Calculated properties

Task: estimate the PBE+D3(BJ) result for Mg2ZnCdCl8 [P-1].
Answer: average electronic part of the relative permittivity 3.195

Task: estimate the LDA result for Li2TaNbO6 [R3].
Answer: average electronic part of the relative permittivity 5.463, orientationally averaged refractive index in the long-wavelength limit 2.337 and signed birefringence (nε − nω) 0.021

Task: estimate the r2SCAN result for ZrAsPS₆ [Pm].
Answer: average electronic part of the relative permittivity 5.875 and orientationally averaged refractive index in the long-wavelength limit 2.424

Q: What does PBE give for hafnium zirconate (HfZrO₄) [Pban]?
A: The average electronic part of the relative permittivity is 5.258 and the orientationally averaged refractive index in the long-wavelength limit is 2.293.

Task: estimate the PBEsol result for In₃AlGa₂N₆ [P31m] (remark: doubtful).
Answer: average electronic part of the relative permittivity 7.327

Task: estimate the PBEsol result for Mg3Zn3Te5Se [P31m] (remark: doubtful).
Answer: average electronic part of the relative permittivity 7.138 and orientationally averaged refractive index in the long-wavelength limit 2.672

Q: What does r2SCAN give for Y2Sc3Al3N8 [Pmm2] (remark: doubtful)?
A: The average electronic part of the relative permittivity is 7.820 and the orientationally averaged refractive index in the long-wavelength limit is 2.796.

Task: estimate the PBE result for SnSiGeO₆ [P1].
Answer: average electronic part of the relative permittivity 3.006 and orientationally averaged refractive index in the long-wavelength limit 1.734